Relaxed structures from a DFT study of these cases:
- a Ga vacancy with added 2 H near the interface of SiO2 on the polar faces of GaN
- a Ga vacancy near the interface of SiO2 on the polar faces of GaN

They can include metastable forms and reference structures, such as a clean host or a free molecule. Learned potentials proposed many of the starting structures, and made any amorphous part.

A periodic cell (Ga78H8N75O73Si33, charge -1), relaxed in r2SCAN:
267
Lattice="11.4786 0 0 -0.4415 11.4701 0 0.483 -0.349 25.1699" pbc="T T T"
N 2.29 8.86 0.422
N 8.449 7.214 0.501
N 4.584 11.124 0.594
N 9.37 4.192 0.685
N 6.239 4.89 0.73
N 3.211 5.742 0.7
N 0.104 6.49 0.701
N 5.401 8.021 0.673
N 1.875 0.473 0.834
N 0.997 3.479 0.837
N 10.697 9.575 0.812
N 7.711 10.365 0.829
N 10.303 1.2 0.896
N 7.187 1.937 0.884
N 4.099 2.735 0.951
Ga 10.244 7.746 1.25
Ga 4.061 9.357 1.212
Ga 3.706 0.896 1.344
Ga 8.004 5.442 1.263
Ga 1.867 7.07 1.254
Ga 7.187 8.559 1.321
Ga 1.015 10.102 1.311
Ga 6.749 0.126 1.38
Ga 8.965 2.443 1.434
Ga 2.751 4.006 1.43
Ga 11.11 4.75 1.358
Ga 4.986 6.21 1.362
Ga 0.552 1.716 1.498
Ga 5.868 3.196 1.518
Ga 9.443 10.9 1.489
N 8.047 5.503 3.242
N 1.881 7.054 3.227
N 10.239 7.785 3.231
N 4.075 9.328 3.204
N 6.74 0.132 3.332
N 3.662 0.905 3.317
N 11.132 4.731 3.31
N 4.973 6.263 3.294
N 7.177 8.545 3.266
N 1.002 10.084 3.266
N 0.568 1.688 3.413
N 8.938 2.447 3.381
N 5.854 3.2 3.425
N 2.752 3.986 3.355
N 9.403 10.856 3.407
Ga 3.202 5.78 3.944
Ga 0.106 6.531 3.903
Ga 8.495 7.266 3.93
Ga 5.398 8.053 3.915
Ga 2.326 8.822 3.912
Ga 10.725 9.549 3.945
Ga 4.53 11.095 3.946
Ga 1.899 0.388 3.964
Ga 10.274 1.179 4.027
Ga 7.175 1.912 4.013
Ga 4.07 2.694 4.005
Ga 0.988 3.486 3.999
Ga 9.36 4.249 3.965
Ga 6.302 5.007 3.981
Ga 7.62 10.325 3.967
N 1.882 0.389 5.912
N 7.16 1.92 5.943
N 4.065 2.707 5.948
N 0.986 3.469 5.925
N 9.358 4.248 5.91
N 6.298 5.009 5.909
N 3.209 5.772 5.871
N 0.11 6.527 5.867
N 8.494 7.279 5.884
N 5.407 8.056 5.874
N 2.32 8.834 5.861
N 10.728 9.562 5.893
N 7.619 10.327 5.915
N 4.53 11.107 5.899
N 10.272 1.167 5.967
Ga 8.924 2.457 6.544
Ga 11.134 4.736 6.534
Ga 1.897 7.04 6.503
Ga 10.256 7.792 6.54
Ga 7.166 8.543 6.54
Ga 4.086 9.32 6.507
Ga 6.739 0.132 6.571
Ga 3.64 0.907 6.558
Ga 0.582 1.68 6.57
Ga 5.848 3.235 6.573
Ga 2.741 4.014 6.57
Ga 8.035 5.514 6.599
Ga 4.967 6.271 6.619
Ga 0.997 10.087 6.569
Ga 9.395 10.822 6.551
N 1.915 7.045 8.423
N 6.753 0.13 8.524
N 3.635 0.906 8.505
N 0.59 1.667 8.522
N 8.912 2.447 8.468
N 5.845 3.227 8.512
N 2.698 4.015 8.503
N 11.125 4.712 8.473
N 4.965 6.254 8.498
N 10.26 7.795 8.49
N 7.271 8.565 8.496
N 4.018 9.387 8.458
N 0.987 10.102 8.54
N 9.412 10.807 8.497
N 8.027 5.509 8.556
H 4.626 8.623 8.768
H 6.388 8.194 8.858
Ga 10.255 1.168 9.025
Ga 0.16 6.513 9.002
Ga 7.15 1.951 9.141
Ga 4.043 2.748 9.064
Ga 9.354 4.218 9.135
Ga 2.283 8.79 9.144
Ga 4.538 11.143 9.145
Ga 1.898 0.4 9.224
Ga 0.971 3.464 9.186
Ga 6.211 5.054 9.237
Ga 3.269 5.807 9.181
Ga 8.525 7.259 9.225
Ga 10.729 9.544 9.211
Ga 7.657 10.345 9.197
N 10.226 1.173 10.904
N 0.222 6.519 10.867
N 3.981 2.756 10.952
N 7.122 1.944 11.09
N 9.351 4.203 11.072
N 3.233 5.764 11.117
N 2.384 8.801 11.068
N 7.735 10.354 11.131
N 4.53 11.133 11.106
N 0.895 3.427 11.206
N 8.513 7.269 11.195
N 10.795 9.487 11.249
N 1.924 0.403 11.281
N 6.209 4.957 11.265
Ga 4.171 9.286 11.507
Ga 11.102 4.84 11.602
N 5.491 8.059 11.564
Ga 6.788 0.142 11.708
Ga 3.751 1.038 11.726
Ga 0.432 1.574 11.694
Ga 8.915 2.414 11.672
Ga 5.719 3.129 11.715
Ga 10.35 7.595 11.671
Ga 9.528 10.894 11.698
Ga 2.719 4.009 11.796
Ga 8.003 5.448 11.775
Ga 1.907 7.002 11.775
Ga 1.114 10.022 11.903
Ga 4.923 6.294 12.012
Ga 7.25 8.608 11.961
O 10.654 6.026 13.071
O 10.938 0.311 13.207
O 4.888 2.041 13.209
H 2.684 3.921 13.323
H 1.675 6.966 13.284
O 8.973 2.039 13.448
O 6.686 -0.152 13.46
O 8.198 5.3 13.57
O 7.595 9.009 13.73
O 1.489 9.763 13.657
O 4.77 6.2 13.865
Si 9.834 0.96 14.275
Si 9.618 5.58 14.251
Si 7.124 10.389 14.433
Si 4.973 2.424 14.806
O 6.096 3.612 14.882
O 3.203 8.068 14.902
Si 2.407 9.476 14.932
O 8.492 11.21 14.851
O 10.146 4.273 15.02
O 3.553 10.638 14.971
Si 3.926 6.64 15.154
O 3.533 2.943 15.331
O 9.629 6.84 15.276
O 2.762 5.515 15.427
O 10.615 1.699 15.483
O 0.993 3.501 15.733
O 6.117 10.237 15.718
O 5.428 1.198 15.75
Si 10.905 3.217 15.969
Si 2.504 4.017 15.967
O 7.377 5.84 16.042
Si 4.752 11.075 15.975
Si 6.793 4.308 16.168
O 1.542 9.534 16.292
Si 8.528 6.943 16.439
O 4.783 6.786 16.575
O 7.92 3.297 16.73
O 8.187 8.517 16.677
O 10.504 9.87 16.864
O 5.636 4.435 17.306
O 10.364 3.341 17.512
Si 0.504 9.582 17.498
Si 9.024 9.648 17.496
O 4.249 10.8 17.492
O 2.67 4.039 17.558
O 8.112 10.97 17.705
Si 5.281 5.922 17.87
O 9.127 6.459 17.867
Si 8.83 3.199 18.074
O 0.523 8.164 18.308
O 0.931 10.787 18.518
O 6.613 6.42 18.704
O 8.576 1.816 18.857
Si 2.761 4.845 18.935
O 4.082 5.79 18.945
Si 4.879 -0.175 19.019
Si 8.012 0.312 19.014
O 9.376 9.184 19.017
O 8.371 4.361 19.12
Si 8.15 5.969 19.067
O 6.421 0.275 19.169
O 1.47 5.793 19.176
O 3.992 1.165 19.27
Si 1.004 7.287 19.585
Si 1.199 -0.149 20.046
O 2.886 3.66 20.008
O 4.02 10.053 20.005
O 2.285 8.03 20.234
O 1.651 1.388 20.281
Si 3.127 2.094 20.29
Si 9.44 10.098 20.36
O 8.149 11.064 20.358
O 8.615 6.633 20.458
O 10.694 11.111 20.455
O 11.252 7.113 20.651
Si 2.87 9.368 20.935
O 1.666 10.442 21.047
Si 9.793 7.361 21.299
O 9.524 8.951 21.481
O 3.968 2.177 21.663
O 5.35 0.025 22.328
O 3.245 8.931 22.462
Si 4.838 1.464 22.801
O 9.672 6.752 22.823
O 5.734 8.955 23.39
O 4.914 4.463 23.492
O 11.059 4.585 23.523
O 2.322 5.046 23.54
O 1.119 7.648 23.49
O 6.051 2.232 23.562
O 9.776 2.228 23.599
O 8.359 4.408 23.609
O 6.977 6.564 23.641
O 1.117 1.192 23.712
O 7.784 -0.247 23.786
O 4.279 6.905 23.782
O 8.324 8.64 23.811
Si 2.283 8.704 23.77
Ga 5.598 10.692 23.78
O 9.908 10.659 23.808
O 3.697 1.029 23.939
Ga 0.755 5.898 23.915
Si 8.53 7.055 23.933
O 1.634 10.203 23.857
Si 9.786 3.767 24.032
Ga 6.6 4.002 23.958
Ga 10.853 0.897 24.097
Si 3.772 5.38 24.076
Si 5.735 7.557 24.075
Si 2.305 0.281 24.247
Si 8.443 10.173 24.231
H 7.643 1.556 25.028
H 1.488 3.075 24.984
H 11.123 9.346 24.965
H 4.66 2.412 25.106

A periodic cell (Ga78H8N75O73Si33, charge -1), relaxed in r2SCAN:
267
Lattice="11.4786 0 0 -0.4415 11.4701 0 0.483 -0.349 25.1699" pbc="T T T"
N 2.292 8.862 0.422
N 8.451 7.216 0.499
N 4.585 11.126 0.591
N 9.372 4.195 0.685
N 6.241 4.893 0.731
N 3.212 5.745 0.704
N 0.106 6.492 0.703
N 5.402 8.023 0.674
N 1.876 0.475 0.834
N 0.998 3.482 0.839
N 10.699 9.576 0.811
N 7.713 10.367 0.825
N 10.305 1.202 0.894
N 7.189 1.939 0.881
N 4.099 2.738 0.951
Ga 4.063 9.359 1.211
Ga 3.707 0.898 1.341
Ga 8.006 5.445 1.262
Ga 1.868 7.073 1.257
Ga 10.244 7.749 1.252
Ga 7.19 8.562 1.32
Ga 1.016 10.103 1.312
Ga 6.752 0.128 1.376
Ga 8.967 2.445 1.433
Ga 2.751 4.009 1.431
Ga 11.111 4.753 1.359
Ga 4.988 6.214 1.364
Ga 0.553 1.717 1.497
Ga 5.87 3.197 1.516
Ga 9.445 10.901 1.488
N 8.049 5.506 3.242
N 1.883 7.057 3.233
N 10.238 7.788 3.232
N 4.077 9.331 3.203
N 6.742 0.135 3.325
N 3.662 0.908 3.314
N 11.134 4.736 3.312
N 4.975 6.266 3.299
N 7.179 8.548 3.262
N 1.004 10.085 3.267
N 0.569 1.691 3.412
N 8.941 2.45 3.379
N 5.856 3.201 3.424
N 2.752 3.99 3.359
N 9.405 10.858 3.404
Ga 3.202 5.783 3.941
Ga 0.104 6.536 3.907
Ga 8.493 7.272 3.938
Ga 5.405 8.062 3.914
Ga 2.33 8.827 3.916
Ga 10.725 9.551 3.949
Ga 4.533 11.1 3.941
Ga 1.898 0.389 3.963
Ga 10.274 1.179 4.027
Ga 7.18 1.911 4.008
Ga 4.072 2.694 4
Ga 0.986 3.487 3.998
Ga 9.362 4.253 3.966
Ga 6.307 5.006 3.973
Ga 7.622 10.326 3.97
N 1.882 0.391 5.911
N 7.163 1.926 5.938
N 4.066 2.708 5.945
N 0.987 3.471 5.925
N 9.359 4.254 5.91
N 6.296 5.007 5.912
N 3.215 5.772 5.88
N 0.114 6.533 5.872
N 8.49 7.28 5.882
N 5.41 8.062 5.874
N 2.327 8.837 5.868
N 10.728 9.564 5.895
N 7.618 10.336 5.905
N 4.533 11.116 5.892
N 10.273 1.171 5.965
Ga 8.928 2.461 6.544
Ga 11.136 4.743 6.535
Ga 4.977 6.285 6.539
Ga 1.895 7.048 6.504
Ga 4.096 9.333 6.508
Ga 6.746 0.134 6.569
Ga 3.639 0.907 6.553
Ga 0.579 1.679 6.57
Ga 5.85 3.225 6.562
Ga 2.739 4.008 6.561
Ga 8.041 5.524 6.6
Ga 10.244 7.797 6.551
Ga 7.176 8.558 6.619
Ga 0.996 10.088 6.572
Ga 9.389 10.823 6.558
N 1.928 7.048 8.43
N 6.755 0.145 8.518
N 3.625 0.922 8.501
N 0.596 1.675 8.522
N 8.916 2.463 8.467
N 5.839 3.222 8.506
N 2.712 4.024 8.5
N 11.137 4.72 8.474
N 4.97 6.183 8.493
N 10.252 7.791 8.496
N 7.191 8.568 8.502
N 4.048 9.415 8.46
N 1.007 10.094 8.542
N 9.421 10.825 8.498
N 8.022 5.51 8.558
H 5.313 7.081 8.845
H 4.841 8.839 8.763
Ga 10.253 1.171 9.023
Ga 0.146 6.53 9.005
Ga 7.164 1.94 9.138
Ga 4.04 2.74 9.073
Ga 9.365 4.234 9.135
Ga 4.541 11.178 9.137
Ga 1.894 0.398 9.225
Ga 0.969 3.463 9.191
Ga 3.2 5.782 9.21
Ga 8.424 7.329 9.201
Ga 2.319 8.795 9.15
Ga 10.725 9.545 9.195
Ga 7.634 10.276 9.165
Ga 6.279 4.964 9.268
N 10.224 1.182 10.901
N 0.226 6.523 10.871
N 3.982 2.757 10.958
N 7.123 1.947 11.088
N 9.353 4.209 11.07
N 3.232 5.762 11.125
N 2.386 8.801 11.073
N 7.732 10.352 11.119
N 4.531 11.137 11.1
N 0.897 3.427 11.209
N 8.503 7.272 11.191
N 10.794 9.493 11.239
N 1.923 0.404 11.281
N 6.213 4.95 11.271
Ga 4.173 9.29 11.508
Ga 11.104 4.843 11.607
Ga 10.337 7.605 11.643
N 5.474 8.044 11.571
Ga 6.797 0.136 11.695
Ga 3.749 1.032 11.727
Ga 0.426 1.568 11.704
Ga 8.917 2.42 11.67
Ga 5.72 3.117 11.733
Ga 9.519 10.896 11.676
Ga 2.714 4.002 11.807
Ga 8.015 5.46 11.777
Ga 1.902 7.01 11.786
Ga 7.242 8.609 11.941
Ga 1.108 10.023 11.901
Ga 4.922 6.287 12.035
O 10.657 6.013 13.074
O 10.95 0.326 13.196
O 4.884 2.045 13.214
H 2.688 3.93 13.333
H 1.686 6.952 13.295
O 8.976 2.045 13.446
O 6.683 -0.141 13.452
O 8.199 5.291 13.571
O 7.569 9.005 13.719
O 1.49 9.757 13.653
O 4.763 6.176 13.879
Si 9.838 0.961 14.266
Si 9.62 5.574 14.251
Si 7.119 10.39 14.419
Si 4.971 2.426 14.812
O 8.497 11.202 14.829
O 6.097 3.611 14.885
O 3.207 8.065 14.902
Si 2.408 9.473 14.929
O 10.142 4.269 15.03
O 3.553 10.635 14.968
Si 3.92 6.635 15.164
O 3.531 2.948 15.333
O 9.627 6.837 15.274
O 2.749 5.516 15.439
O 10.61 1.693 15.484
O 0.99 3.493 15.737
O 6.12 10.245 15.712
O 5.421 1.198 15.754
Si 10.901 3.21 15.973
Si 2.498 4.015 15.974
O 7.373 5.84 16.042
Si 4.751 11.074 15.973
Si 6.794 4.308 16.17
O 1.543 9.529 16.29
Si 8.527 6.942 16.436
O 4.778 6.783 16.582
O 7.92 3.297 16.733
O 8.187 8.516 16.674
O 10.505 9.867 16.861
O 5.636 4.432 17.308
O 10.364 3.333 17.518
Si 0.505 9.579 17.495
Si 9.024 9.647 17.492
O 4.248 10.795 17.49
O 2.667 4.032 17.564
O 8.115 10.971 17.701
Si 5.279 5.918 17.875
O 9.125 6.458 17.865
Si 8.829 3.197 18.078
O 0.525 8.162 18.307
O 0.932 10.785 18.515
O 6.612 6.417 18.707
O 8.571 1.815 18.86
Si 2.759 4.84 18.939
O 4.081 5.784 18.949
Si 4.877 -0.178 19.016
Si 8.011 0.309 19.011
O 9.375 9.183 19.014
O 8.372 4.36 19.123
Si 8.15 5.968 19.067
O 6.42 0.27 19.164
O 1.469 5.79 19.177
O 3.992 1.163 19.266
Si 1.004 7.286 19.585
Si 1.198 -0.152 20.044
O 2.882 3.657 20.013
O 4.018 10.053 20.005
O 2.287 8.025 20.233
O 1.653 1.383 20.282
Si 3.127 2.091 20.29
Si 9.439 10.097 20.357
O 8.146 11.06 20.355
O 10.692 11.111 20.45
O 8.616 6.633 20.457
O 11.253 7.112 20.65
Si 2.869 9.365 20.934
O 1.661 10.434 21.046
Si 9.794 7.361 21.298
O 9.525 8.95 21.479
O 3.974 2.175 21.66
O 5.351 0.025 22.329
O 3.245 8.929 22.461
Si 4.84 1.465 22.801
O 9.673 6.752 22.822
O 5.735 8.955 23.389
O 4.913 4.461 23.497
O 11.061 4.587 23.523
O 2.323 5.048 23.544
O 1.118 7.65 23.492
O 6.055 2.233 23.561
O 9.778 2.23 23.598
O 8.36 4.409 23.611
O 6.978 6.564 23.642
O 1.118 1.194 23.711
O 7.787 -0.247 23.782
O 4.28 6.905 23.783
O 8.325 8.641 23.807
Si 2.284 8.705 23.77
Ga 5.601 10.692 23.779
O 9.911 10.659 23.805
O 3.697 1.033 23.939
Ga 0.755 5.901 23.917
Si 8.532 7.056 23.932
O 1.637 10.205 23.855
Si 9.788 3.768 24.033
Ga 6.602 4.003 23.959
Ga 10.854 0.898 24.095
Si 3.773 5.381 24.079
Si 5.736 7.557 24.076
Si 2.307 0.283 24.246
Si 8.446 10.174 24.228
H 7.645 1.559 25.025
H 1.489 3.079 24.985
H 11.126 9.347 24.964
H 4.657 2.418 25.107

A periodic cell (Ga78H8N75O73Si33, charge -1), relaxed in r2SCAN:
267
Lattice="11.4786 0 0 -0.4415 11.4701 0 0.483 -0.349 25.1699" pbc="T T T"
N 2.288 8.86 0.422
N 8.446 7.215 0.502
N 4.581 11.123 0.593
N 9.365 4.194 0.688
N 6.235 4.891 0.734
N 3.208 5.743 0.704
N 0.101 6.491 0.703
N 5.398 8.021 0.675
N 1.873 0.472 0.835
N 0.993 3.479 0.838
N 10.695 9.574 0.813
N 7.708 10.365 0.83
N 10.3 1.201 0.896
N 7.183 1.937 0.885
N 4.095 2.733 0.953
Ga 4.058 9.357 1.214
Ga 3.703 0.894 1.347
Ga 8 5.443 1.264
Ga 1.863 7.072 1.258
Ga 10.24 7.747 1.252
Ga 7.184 8.56 1.323
Ga 1.014 10.1 1.314
Ga 6.745 0.126 1.381
Ga 8.961 2.443 1.434
Ga 2.746 4.005 1.43
Ga 11.106 4.75 1.359
Ga 4.982 6.212 1.366
Ga 0.549 1.714 1.498
Ga 5.864 3.196 1.518
Ga 9.441 10.9 1.488
N 8.041 5.504 3.247
N 1.877 7.054 3.232
N 10.232 7.785 3.233
N 4.072 9.327 3.202
N 6.736 0.133 3.33
N 3.66 0.9 3.317
N 11.127 4.732 3.311
N 4.967 6.264 3.301
N 7.172 8.547 3.268
N 1.003 10.08 3.267
N 0.565 1.686 3.412
N 8.934 2.448 3.381
N 5.85 3.2 3.427
N 2.746 3.983 3.357
N 9.402 10.856 3.405
Ga 3.193 5.778 3.938
Ga 0.1 6.532 3.904
Ga 8.489 7.27 3.933
Ga 5.391 8.061 3.919
Ga 2.33 8.823 3.927
Ga 10.725 9.549 3.946
Ga 1.896 0.384 3.966
Ga 10.27 1.179 4.025
Ga 7.172 1.91 4.01
Ga 4.065 2.687 4.002
Ga 0.981 3.483 3.997
Ga 9.356 4.25 3.966
Ga 6.297 5.005 3.977
Ga 7.619 10.329 3.964
Ga 4.526 11.088 3.957
N 1.879 0.385 5.911
N 7.156 1.925 5.94
N 4.059 2.701 5.945
N 0.976 3.467 5.923
N 9.348 4.253 5.913
N 6.285 5.008 5.918
N 3.203 5.763 5.875
N 0.103 6.526 5.869
N 8.485 7.282 5.89
N 5.403 8.056 5.88
N 2.328 8.827 5.869
N 10.726 9.561 5.892
N 7.619 10.334 5.909
N 4.532 11.101 5.9
N 10.267 1.17 5.964
Ga 8.919 2.458 6.545
Ga 11.127 4.738 6.536
Ga 4.957 6.282 6.541
Ga 1.888 7.044 6.502
Ga 10.248 7.796 6.542
Ga 7.16 8.557 6.54
Ga 9.397 10.824 6.548
Ga 6.734 0.133 6.568
Ga 3.64 0.893 6.561
Ga 0.578 1.674 6.568
Ga 5.838 3.224 6.564
Ga 2.73 3.998 6.56
Ga 8.029 5.519 6.6
Ga 4.089 9.322 6.613
Ga 1.002 10.078 6.576
N 1.903 7.039 8.422
N 6.751 0.147 8.515
N 3.627 0.924 8.502
N 0.587 1.667 8.518
N 8.903 2.458 8.469
N 5.827 3.24 8.509
N 2.691 4.004 8.497
N 11.119 4.717 8.474
N 4.929 6.185 8.492
N 10.231 7.798 8.493
N 7.257 8.598 8.495
N 4.067 9.357 8.502
N 0.979 10.089 8.539
N 9.421 10.819 8.491
N 8.006 5.517 8.562
H 5.045 7.136 8.851
H 6.311 8.451 8.856
Ga 10.254 1.175 9.023
Ga 0.14 6.528 9.003
Ga 7.14 1.947 9.139
Ga 4.031 2.73 9.073
Ga 9.352 4.224 9.138
Ga 2.36 8.806 9.111
Ga 4.521 11.09 9.101
Ga 1.897 0.385 9.21
Ga 0.954 3.454 9.189
Ga 3.158 5.759 9.2
Ga 8.487 7.28 9.235
Ga 10.732 9.545 9.211
Ga 7.667 10.379 9.185
Ga 6.25 4.988 9.278
N 10.221 1.172 10.9
N 0.219 6.513 10.867
N 3.976 2.747 10.959
N 7.118 1.942 11.086
N 9.346 4.202 11.073
N 3.227 5.749 11.117
N 2.38 8.784 11.053
N 7.734 10.352 11.121
N 4.535 11.123 11.084
N 0.89 3.419 11.207
N 8.512 7.264 11.199
N 1.918 0.392 11.269
N 6.21 4.94 11.274
N 10.794 9.484 11.251
Ga 4.195 9.25 11.367
N 5.51 8.015 11.506
Ga 11.1 4.836 11.605
Ga 6.777 0.131 11.693
Ga 3.747 1.007 11.696
Ga 0.428 1.558 11.698
Ga 8.911 2.409 11.669
Ga 5.713 3.107 11.738
Ga 10.351 7.596 11.669
Ga 9.527 10.89 11.694
Ga 2.711 3.992 11.808
Ga 8.008 5.447 11.786
Ga 1.904 7.008 11.774
Ga 7.245 8.604 11.949
Ga 1.128 10.008 11.893
Ga 4.921 6.283 12.02
O 10.651 6.021 13.072
O 10.948 0.327 13.2
O 4.897 2.053 13.216
H 2.676 3.924 13.334
H 1.68 6.944 13.283
O 8.979 2.049 13.448
O 6.697 -0.129 13.453
O 8.197 5.299 13.579
O 7.573 9.011 13.718
O 1.481 9.76 13.655
O 4.769 6.195 13.864
Si 9.838 0.966 14.27
Si 9.619 5.581 14.256
Si 7.122 10.398 14.421
Si 4.979 2.432 14.812
O 8.502 11.205 14.835
O 6.101 3.621 14.891
O 3.208 8.071 14.896
Si 2.409 9.478 14.924
O 10.147 4.276 15.028
O 3.55 10.643 14.971
Si 3.924 6.643 15.153
O 3.538 2.95 15.338
O 9.63 6.844 15.277
O 2.757 5.519 15.423
O 10.613 1.7 15.486
O 0.995 3.499 15.731
O 6.12 10.248 15.71
O 5.428 1.203 15.754
Si 10.907 3.216 15.972
Si 2.503 4.022 15.967
O 7.379 5.847 16.047
Si 4.751 11.079 15.972
Si 6.797 4.314 16.175
O 1.547 9.529 16.289
Si 8.53 6.95 16.441
O 4.782 6.785 16.572
O 7.926 3.303 16.734
O 8.191 8.524 16.676
O 10.51 9.873 16.864
O 5.642 4.439 17.315
O 10.369 3.342 17.517
Si 0.51 9.581 17.495
Si 9.029 9.654 17.494
O 4.254 10.799 17.491
O 2.664 4.052 17.558
O 8.122 10.98 17.702
Si 5.282 5.927 17.872
O 9.129 6.468 17.87
Si 8.835 3.205 18.078
O 0.526 8.163 18.307
O 0.939 10.785 18.517
O 6.613 6.428 18.705
O 8.576 1.823 18.862
Si 2.763 4.851 18.937
O 4.082 5.799 18.945
Si 4.885 -0.177 19.017
Si 8.017 0.317 19.013
O 9.378 9.189 19.016
O 8.375 4.369 19.122
Si 8.15 5.977 19.068
O 6.427 0.273 19.166
O 1.471 5.795 19.189
O 3.999 1.164 19.27
Si 1.004 7.291 19.589
Si 1.206 -0.146 20.042
O 2.898 3.661 20.004
O 4.027 10.051 20.005
O 2.283 8.036 20.237
O 1.654 1.393 20.272
Si 3.131 2.095 20.286
Si 9.444 10.102 20.36
O 8.155 11.07 20.357
O 8.613 6.639 20.461
O 10.701 11.11 20.454
O 11.251 7.119 20.653
Si 2.874 9.372 20.936
O 1.676 10.453 21.048
Si 9.792 7.366 21.301
O 9.523 8.956 21.482
O 3.969 2.177 21.662
O 5.346 0.024 22.331
O 3.245 8.932 22.464
Si 4.835 1.464 22.802
O 9.671 6.755 22.825
O 5.732 8.954 23.391
O 4.91 4.46 23.498
O 11.056 4.587 23.526
O 2.319 5.046 23.545
O 1.116 7.649 23.491
O 6.05 2.231 23.563
O 9.773 2.229 23.601
O 8.355 4.41 23.613
O 6.974 6.564 23.643
O 1.114 1.192 23.713
O 7.782 -0.247 23.786
O 4.277 6.903 23.784
O 8.321 8.64 23.812
Si 2.281 8.705 23.771
Ga 5.595 10.691 23.781
O 9.906 10.658 23.81
O 3.692 1.032 23.939
Ga 0.752 5.9 23.917
Si 8.528 7.055 23.934
O 1.631 10.204 23.856
Si 9.783 3.768 24.035
Ga 6.597 4.001 23.96
Ga 10.85 0.898 24.097
Si 3.769 5.38 24.08
Si 5.732 7.556 24.077
Si 2.302 0.281 24.247
Si 8.441 10.173 24.232
H 7.637 1.556 25.029
H 1.484 3.076 24.984
H 11.124 9.344 24.966
H 4.654 2.41 25.109
